Crystal & Symmetry & Theory & Remark & Result \\
\hline
CrP2N5 & P-1, no. 2 & r2SCAN+rVV10 & the magnetic order is undecided & largest atomic moment 3.05 μB; magnetisation 0.15 T; lead of parallel spins over the best other order -4 meV per magnetic atom \\
NiFe3O5F & P2, no. 3 & r2SCAN+U & - & largest atomic moment 3.89 μB; magnetisation 0.00 T; lead of parallel spins over the best other order -195.5 meV per magnetic atom \\
V3Mn4Ga & R-3m, no. 166 & r²SCAN & - & largest atomic moment 3.09 μB; magnetisation 0.53 T; size of the spin polarisation at Fermi level 15 % \\
AuNbSe4 & P6_3/mmc, no. 194 & r2SCAN+rVV10 & - & largest atomic moment 0.24 μB; magnetisation 0.00 T; size of the spin polarisation at Fermi level 0.00 % \\
CrRh3O6 & P2/c & r2SCAN+U & - & largest atomic moment 2.42 μB; magnetisation 0.00 T; lead of parallel spins over the best other order -20 meV per magnetic atom \\
MnScTiO5 & Pbam & r2SCAN+U & - & largest atomic moment 3.33 μB; magnetisation 0.00 T; lead of parallel spins over the best other order -22 meV per magnetic atom \\
CaSc2Si2 & Pmmn, no. 59 & r²SCAN & - & largest atomic moment 0.16 μB; magnetisation 0.00 T; size of the spin polarisation at Fermi level 0.00 %; lead of parallel spins over the best other order -30 meV per magnetic atom \\
AuCrTiMoO6 & Pmn2_1, no. 31 & r2SCAN+U & the magnetic order is undecided & largest atomic moment 2.33 μB; magnetisation 0.35 T; size of the spin polarisation at Fermi level 3 %; lead of parallel spins over the best other order 0.0 meV per magnetic atom \\
Cr2VTe3 & P6_3/mcm, no. 193 & r2SCAN+rVV10 & - & largest atomic moment 3.78 μB; magnetisation 0.67 T; size of the spin polarisation at Fermi level 100 %; lead of parallel spins over the best other order -32 meV per magnetic atom \\
Fe3AsO6 & R3, no. 146 & r2SCAN+U & the magnetic order is undecided & largest atomic moment 3.68 μB; magnetisation 0.36 T; lead of parallel spins over the best other order -191 meV per magnetic atom \\
ZnV5(PO4)4 & C2/m, no. 12 & r2SCAN+U & - & largest atomic moment 2.18 μB; magnetisation 0.00 T; lead of parallel spins over the best other order -189 meV per magnetic atom \\
NiPd2O3 & Pmna, no. 53 & r2SCAN+U & - & largest atomic moment 1.61 μB; magnetisation 0.00 T; lead of parallel spins over the best other order -19 meV per magnetic atom \\
ordered MoOBr0.5Cl2.5 & P2_1, no. 4 & r2SCAN+U+rVV10 & - & largest atomic moment 0.43 μB; magnetisation 0.00 T; lead of parallel spins over the best other order -1 meV per magnetic atom \\
LiMnP & P4/nmm, no. 129 & r²SCAN & - & largest atomic moment 3.83 μB; magnetisation 0.00 T; lead of parallel spins over the best other order -526 meV per magnetic atom \\
ScCoBi7 & P3 & r2SCAN+rVV10 & - & largest atomic moment 1.92 μB; magnetisation 0.08 T; size of the spin polarisation at Fermi level 22 %; lead of parallel spins over the best other order 166 meV per magnetic atom \\
Y2HfSi & Pbcm & r²SCAN & the magnetic order is undecided & largest atomic moment 0.41 μB; magnetisation 0.07 T; size of the spin polarisation at Fermi level 4 %; lead of parallel spins over the best other order 1 meV per magnetic atom \\
MnFeB & C2/m, no. 12 & r²SCAN & - & largest atomic moment 2.55 μB; magnetisation 0.00 T; size of the spin polarisation at Fermi level 0.00 %; lead of parallel spins over the best other order -5 meV per magnetic atom \\
Co2GaTaS6 & I-4m2, no. 119 & r2SCAN+rVV10 & the magnetic order is undecided & largest atomic moment 0.44 μB; magnetisation 0.03 T; size of the spin polarisation at Fermi level 50 %; lead of parallel spins over the best other order 0.0 meV per magnetic atom \\
Rb3NiO2 & P41212 & r²SCAN & the magnetic order is undecided & largest atomic moment 0.82 μB; magnetisation 0.08 T; lead of parallel spins over the best other order 0.0 meV per magnetic atom \\
SrTi3O4 & Immm & r2SCAN+U & - & largest atomic moment 0.59 μB; magnetisation 0.00 T \\
PtAu2ZrO5 & Pm & r²SCAN & - & largest atomic moment 0.10 μB; magnetisation 0.00 T; size of the spin polarisation at Fermi level 0.00 %; lead of parallel spins over the best other order 9 meV per magnetic atom \\
Ti2MnNi4Sb4 & I-42m & r2SCANh & the magnetic order is undecided & largest atomic moment 4.03 μB; magnetisation 0.17 T; lead of parallel spins over the best other order 53 meV per magnetic atom \\
CrSnF7 & Cmme, no. 67 & r2SCAN+U+rVV10 & - & largest atomic moment 2.38 μB; magnetisation 0.00 T; lead of parallel spins over the best other order -1 meV per magnetic atom \\
MnSnVO6 & P2_12_12, no. 18 & r2SCAN+U+rVV10 & the magnetic order is undecided & largest atomic moment 3.91 μB; magnetisation 0.49 T; size of the spin polarisation at Fermi level 100 %; lead of parallel spins over the best other order 0.0 meV per magnetic atom \\
Fe2SBr2 & C2/m, no. 12 & r2SCAN+rVV10 & - & largest atomic moment 3.34 μB; magnetisation 0.00 T; size of the spin polarisation at Fermi level 21 %; lead of parallel spins over the best other order -117 meV per magnetic atom \\
Ti3B2 & Cmmm & r²SCAN & the magnetic order is undecided & largest atomic moment 0.24 μB; magnetisation 0.00 T; size of the spin polarisation at Fermi level 0.00 %; lead of parallel spins over the best other order -1 meV per magnetic atom \\
SnVF4 & Pc & r2SCAN+U+rVV10 & the magnetic order is undecided & largest atomic moment 1.82 μB; magnetisation 0.28 T; size of the spin polarisation at Fermi level 45 %; lead of parallel spins over the best other order 0.0 meV per magnetic atom \\
Mg3MnCoNi & F-43m, no. 216 & r²SCAN & - & largest atomic moment 3.36 μB; magnetisation 0.00 T; size of the spin polarisation at Fermi level 0.00 %; lead of parallel spins over the best other order -13 meV per magnetic atom \\
NiIn3O6 & P2_1/c, no. 14 & r2SCAN+U & - & largest atomic moment 0.99 μB; magnetisation 0.00 T; lead of parallel spins over the best other order -1 meV per magnetic atom \\
FeTi(BO3)2 & P-31c & r2SCAN+U & - & largest atomic moment 3.53 μB; magnetisation 0.00 T; lead of parallel spins over the best other order -1 meV per magnetic atom \\
Ti3Mn4AlH & Pmmm, no. 47 & GGA-PBEsol & - & largest atomic moment 1.34 μB; magnetisation 0.38 T; size of the spin polarisation at Fermi level 70 %; lead of parallel spins over the best other order 31 meV per magnetic atom \\
MnSc2HfSe6 & R3, no. 146 & r2SCAN+rVV10 & - & largest atomic moment 4.33 μB; lead of parallel spins over the best other order -17 meV per magnetic atom \\